Simulation summary

PBEsol+U+D3(BJ)-ATM gives LuScCu₂O₂Te₂ (P4mm) (using the LuScCu₂O₂Se₂ cell parameters) (remark: without LO-TO splitting) an ω_max(Γ) of 581 cm^-1.
AM05 predicts that lanthanum aluminum bromide (LaAlBr₆) (Fm-3m) has a bulk modulus B of 32 GPa.
HSE predicts that NbNi3 (Pmmn) (+2% uniaxial strain along [010]) (remark: without LO-TO splitting) has an ω_max(Γ) of 259 cm^-1.
PET-MAD-S 1.6 (machine-learned potential) gives Si₄GeSn₃ (Cmm2) (biaxial ε∥ = +1.5%, (001) plane) a strain energy of 3.596 meV atom⁻¹ and a direction-averaged in-plane stress σip (positive for tension) of 1.482 GPa.
r²SCAN predicts that 9R-ZnS (R3m) has a cell length a of 3.808 angstrom, a cell parameter along the c axis of 28.07 angstrom, a ρ_calc of 4.132 g/cc and a ⟨dNN⟩ of 2.333 angstrom. Experiment gives it a = 3.82, c = 28.08 Å (9R) and a density of 4.13 g/cm³ (matraite (3R), calculated from cell for pure ZnS, X-ray).
r²SCAN predicts that AcHgO6I (P312) (+1% biaxial strain in the (10-10) plane) (remark: without LO-TO splitting) has an ω_max(Γ) of 703 cm^-1.
MS1 gives K₃MgZnBiO₆ (C2) (remark: doubtful) a hole effective mass mh* harmonically averaged over directions of 2.051 mₑ.
AM05 predicts that InSbO₃ (R3m) (4.5 GPa) has a calculated band gap of 3.16 eV.
DFT-LDA gives CuGeNS (P6₃mc) a density of electronic states g(E) within roughly 0.2 eV on either side of the Fermi level of 0.203 states/eV per atom.
vdW-DF3-opt1 gives MoB (I41/amd) (+2.25% shear strain between [110] and [001]) a density of electronic states g(E) within roughly 0.2 eV on either side of the Fermi level of 0.339 states/eV per atom, a strain energy of 3.519 meV atom⁻¹ and a shear stress of 4.886 GPa.
MACE-MPA-0 (machine-learned potential) gives Pb₂Sn₂SeTe₃ (R-3m) a bulk modulus B of 38 GPa.
HSEsol predicts that TiRu₄Al₃ intermetallic (I4/mmm) has a density of electronic states g(E) within roughly 0.2 eV on either side of the Fermi level of 0.564 states/eV per atom, a Hill shear modulus of 123.8 GPa, a Young's modulus E in the Hill approximation of 317.2 GPa, a C11 of 422.8 GPa, a C12 of 146.0 GPa and a C13 of 151.8 GPa.